First-principles data

Calculations on the reaction C4H7O2* + H2 → nPrCOOH + H* at a full inhibitor layer of butanoic acid (bound by nPrCOOH → C4H7O2* + ½ H2; 6.1 per nm²) on Cu (111), bare (supercell area of 1.48 nm²) with RPBE//r2SCAN+rVV10 (remark: r2SCAN+rVV10 missed its lab check on layers' densities and losses) yield an activation barrier from the adsorbed state of 0.34 eV, an apparent activation energy relative to the separated reactants of 0.80 eV, a reaction energy with the products still adsorbed, referenced to the separated reactants of -0.10 eV, an overall reaction energy, separated reactants to separated products of -1.88 eV and a byproduct desorption energy, E<sub>des</sub> of -1.78 eV.
With transition-state theory on r2SCAN+rVV10, we obtain for the reaction Ru(acac)3 → C15H20O6Ru* + H* (by C-H scission; Ru(acac)3 = tris(acetylacetonato)ruthenium) on W (110), bare (lateral cell area 1.48 nm², under 10 Pa of gas) (remark: this method missed its lab check on sticking probabilities; a lower path may exist; crowded by its periodic images; the adsorbed molecule has a nearly broken bond) a k<sub>B</sub> T² d ln k/dT for the reaction from the adsorbed state at 250 °C of 2.11 eV, a log10 of the forward prefactor in s⁻¹ at 250 °C, with the adsorbed state as the initial state of 14.6 and a log10 k<sub>fwd</sub> (k<sub>fwd</sub> in s⁻¹, adsorbed reactant) at 250 °C of -5.8.
Calculations on the reaction [C6H5O3P]H* + Ru(EtCp)2 → [C6H5O3P]Ru(EtCp)* + EtCpH (Ru(EtCp)2 = bis(ethylcyclopentadienyl)ruthenium) at a full inhibitor layer of phenylphosphonic acid (bound by PhPO3H2 → PC6H6O3* + ½ H2; 1.9 per nm²) on Ru (0001), bare (lateral cell area 1.57 nm², under 10 Pa of gas) with transition-state theory on rev-vdW-DF2//r2SCAN+rVV10 (remark: not checked against measurements; with estimated vibrations) yield an E<sub>a</sub>,des of the gaseous product at 250 °C (Arrhenius) of 2.01 eV and a log10(k<sub>des</sub>/s⁻¹) of the gaseous product at 250 °C of -0.6.
With rev-vdW-DF2//r2SCAN+rVV10, we obtain for the reaction [C6H5N]H* + Hf(NMe2)4 → [C6H5N]Hf(NMe2)3* + HNMe2 (Hf(NMe2)4 = tetrakis(dimethylamido)hafnium) at a full inhibitor layer of aniline (bound by aniline → C6H6N* + H*; 1.7 per nm²), less one molecule per cell, on bare amorphous HfO2 (1.19 nm² cell) (remark: not checked against measurements; one patch of a glass that a learned potential made; the reference layer relaxed to a lower form) an apparent activation energy relative to the separated reactants of -1.40 eV, an activation barrier from the adsorbed state of 1.16 eV, a reaction energy with the products still adsorbed, referenced to the separated reactants of -2.23 eV and an overall reaction energy, separated reactants to separated products of -1.63 eV.